Calculated properties

LDA on r2SCAN+rVV10 geometries predicts that a freestanding (110)-oriented tetragonal HfO2 (P42/nmc) thin film with a thickness of 6 cation layers (HCl adsorbed on both surfaces at 1 per 26 Å² each, indexed to lattice parameters 3.6, 3.6 and 5.2 Å) (remark: not checked against measurements; the film left that phase as it relaxed, and what it became depends on the search; sensitive to the arrangement of H) has an absolute value of the vacuum-level discontinuity across the film of 0.00 eV.